Computed values

Formula & Space group & Functional & Energy of formation [eV per atom] \\
\hline
Ca3LaY3O9 & R3, no. 146 & r²SCAN & -3.47 \\
Zr3Zn & Pm-3n, no. 223 & r²SCAN & -0.13 \\